DFT results

We ran DFT (r2SCAN) on RbWCl₆ (C2/c) and found that its energy of formation is -1.41 eV/atom.
We ran r2SCAN+rVV10 on SrSI (C2/m) and found that its energy of formation is -1.77 eV/atom.
When CdAl₂ (P3̄m1) is calculated with DFT (r2SCAN), the energy of formation is 0.12 eV/atom.
We ran r2SCAN+rVV10 on AgCdInPo₃ (C222₁) and found that its energy of formation is -0.19 eV/atom.
When YMnB (Cmcm) is calculated with DFT (r2SCAN), the energy of formation is -0.13 eV/atom.
When ZnC6O8N2·2H2O (C2/c) is calculated with r2SCAN+rVV10, the energy of formation is -0.66 eV/atom.
We ran DFT (r2SCAN) on Ir₄Zn₃Si (I4/mmm) and found that its energy of formation is -0.40 eV/atom.
We ran DFT (r2SCAN) on Ba₃Yb₄O₉ (R3) and found that its energy of formation is -3.23 eV/atom.
We ran DFT (r2SCAN) on Mn6Ga2C (P4/mmm) and found that its energy of formation is -0.16 eV/atom.
When CrHf7Zr8O32 (I-42m) is calculated with PBE0, the energy of formation is -3.47 eV/atom.
When PdSi₂₆C₂₇ (F4̄3m) is calculated with r2SCANh, the energy of formation is -0.21 eV/atom.
We ran DFT (r2SCAN) on Hf₂ZrSi₂ (Pmc2₁) and found that its energy of formation is -0.88 eV/atom.
We ran DFT-PBEsol on Y₂Ir₅B₄ (Fmmm) and found that its energy of formation is -0.76 eV/atom.
We ran r2SCAN+rVV10 on Zn₄OS₃ (P4̄3m) and found that its energy of formation is -1.07 eV/atom.
We ran DFT (r2SCAN) on HfTa₅C₆ (C2/m) and found that its energy of formation is -0.77 eV/atom.
When Ga4Se3S (P63mc) is calculated with HSE06+D3, the energy of formation is -0.69 eV/atom.
We ran r2SCANh on Hf₂ZrN₄ (Cmcm) and found that its energy of formation is -1.88 eV/atom.
We ran r2SCAN+rVV10 on Ge₁₃Sb₁₃Te₃₂ (P1) and found that its energy of formation is -0.04 eV/atom.
When C₆H₁₄O₄N₄S (C2/c) is calculated with r2SCAN+rVV10, the energy of formation is -0.44 eV/atom.
When AgPtPS₂ (Cmc2₁) is calculated with hybrid DFT (HSE06), the energy of formation is -0.44 eV/atom.
We ran r2SCAN+rVV10 on rock-salt barium sulphide (Fm3̄m) and found that its energy of formation is -2.45 eV/atom. Experiment gives it a formation enthalpy of -2.411 eV/atom (291 K).
When AgCu₂PSe₄ (P4̄2m) is calculated with hybrid DFT (HSE06), the energy of formation is -0.15 eV/atom.
When SrZr₄Se₈ (R3̄m) is calculated with r2SCAN+rVV10, the energy of formation is -1.70 eV/atom.
When sodium metagallate (NaGaO₂) (Pna2₁) is calculated with hybrid DFT (HSE06), the energy of formation is -1.94 eV/atom.
When Hf₆CN₅ (C2/m) is calculated with DFT (r2SCAN), the energy of formation is -1.79 eV/atom.
We ran DFT (r2SCAN) on ordered HgSn₀.₅Si₀.₅P₂ (I4̄) and found that its energy of formation is -0.06 eV/atom.
We ran DFT (r2SCAN) on AgSb₂ (C2/c) and found that its energy of formation is 0.06 eV/atom.
When Sc2NiGa8 (P4/mmm) is calculated with DFT (r2SCAN), the energy of formation is -0.48 eV/atom.
We ran hybrid DFT (HSE06) on thortveitite-type scandium digermanate and found that its energy of formation is -2.66 eV/atom.
We ran DFT (r2SCAN) on Sc₃Co₇B₂ (P6₃/mmc) and found that its energy of formation is -0.34 eV/atom.
When EuRh₃B (Pm3̄m) is calculated with r2SCAN+rVV10, the energy of formation is -0.54 eV/atom.
We ran r2SCAN+rVV10 on K3TaTe4 (Pnma) and found that its energy of formation is -0.94 eV/atom.